Calculated properties

[PET-OMat-S (machine-learned potential)] Pd2BC2(110) slab (space group I4/mmm), 6.1 Å film: specific surface energy = 0.82 J m⁻²
[DFT-PBEsol] Ga4Al2N3P3 (space group Cm), C incorporated on the N sublattice (site 2 of 3), 11.1% C (remark: doubtful): mean density of states in a window of roughly ±0.4 eV centred on EF = 0.089 states/eV per atom
[PET-OMAD-S (machine-learned potential)] umangite (Cu3Se2), (100) face, 9.4 Å film: specific surface energy = 1.15 J m⁻²
[DFT (r2SCAN)] famatinite-type Cu3SbSe4: unit cell dimension a = 5.664 Å, c-axis lattice parameter = 11.29 Å, density = 5.761 g/cc, average nearest-neighbor distance = 2.426 Å, shortest interatomic distance d_min = 2.398 Å; vs experiment: a = 5.654, c = 11.256 Å (298 K), density 6 g/cm³ (298 K, pycnometric)